MS2 run on In2SeS, 2D form, +2.4% in-plane biaxial strain (remark: doubtful) finished: ionization potential (IP) = 6.33 eV
PBEsol+D3(BJ) run on In3Al2GaSe6, 2D form (remark: doubtful) finished: ionization potential (IP) = 5.94 eV
r²SCAN run on GeBi2Te4, sheet (remark: doubtful) finished: ionization potential (IP) = 5.44 eV
GGA-PBEsol run on WSSe, 2D form (remark: doubtful) finished: ionization potential (IP) = 5.82 eV
r²SCAN+SOC run on aluminum monoselenide, 2D form finished: ionization potential (IP) = 6.02 eV
HSE06@PBE run on In6Se5S, 2D form (remark: doubtful) finished: ionization potential (IP) = 6.46 eV
GGA-PBE run on Mo2SeS3, 2D form finished: ionization potential (IP) = 5.65 eV
SCAN run on MoSSe, 2D form, +1.5% in-plane biaxial strain finished: ionization potential (IP) = 5.81 eV
GGA-PBEsol run on ScBCO, 2D form (remark: doubtful) finished: ionization potential (IP) = 4.64 eV
GGA-PBEsol run on W2MoS5Se, 2D form (remark: doubtful) finished: ionization potential (IP) = 5.86 eV
r²SCAN run on molybdenum disulfide, 2D form, using the MoSe2 cell parameters finished: ionization potential (IP) = 5.83 eV
HSE run on Sn2S3Te, 2D form (remark: doubtful: the cells may differ in a second way, such as a distortion that only some of them made, so their differences needn't come from the stated change) finished: ionization potential (IP) = 5.36 eV
HSE06@PBE run on calcium iodide, 2D form, using the PbI2 cell parameters finished: ionization potential (IP) = 7.38 eV
r²SCAN run on Hf2ZrS4Se2, 2D form, uniaxially strained by +3.2% along a shortest lattice vector finished: ionization potential (IP) = 6.46 eV
GGA-PBE run on germanium monosulfide, 2D form, +3% in-plane biaxial strain finished: ionization potential (IP) = 5.18 eV
GGA-PBEsol run on antimony selenide, 2D form, uniaxially strained by +4% along a shortest lattice vector finished: ionization potential (IP) = 5.31 eV